Computed values

a free-standing (100) film of 2 cation layers cut from α-PbO2-type (Pbcn) GeO2, indexed on a 4.3 × 5.3 × 4.8 Å cell, bare; one-shot HSE06 on r2SCAN+rVV10 orbitals and geometries (remark: not checked against measurements); bulk energy of the corresponding polymorph with respect to rutile (P42/mnm): 115 meV per cation